{"compound": "lanthanum stannate pyrochlore", "system": "copper-for-tin substitution (Cu_{Sn}), 1 in 8", "method": "vdW-DF-C09", "computed largest energy gap near the Fermi level [eV]": 1.887, "computed ε(lowest unoccupied) − ε(highest occupied) [eV]": 0.149, "experiment": "undoped La2Sn2O7 (pyrochlore, Fd-3m): band gap = 4.3 eV"}
{"compound": "tetragonal AgLi2AsS4", "space_group": "I-42m, No. 121", "method": "PET-MAD-S 1.6 (machine-learned potential)", "elastic modulus C44 [GPa]": 19.46, "ν_VRH": 0.336, "longitudinal wave velocity of the polycrystalline aggregate [km/s]": 4.262, "polycrystalline transverse sound velocity [km/s]": 2.118, "elastic Debye temperature θD [K]": 257.2}
{"compound": "tetragonal GaPd2Y3", "space_group": "P4/mmm, No. 123", "system": "titanium-for-yttrium substitution (Ti_{Y}) (8-fold site), 1 in 12", "method": "GAM", "average DOS within approximately ±0.4 eV of the Fermi level [states/eV per atom]": 0.808}
{"compound": "rhombohedral OsBaF6(11-20) surface", "space_group": "R-3, No. 148", "system": "3.7 Å film", "method": "HSE06 hybrid DFT", "largest local magnetic moment (spin contribution) [μB]": 1.213}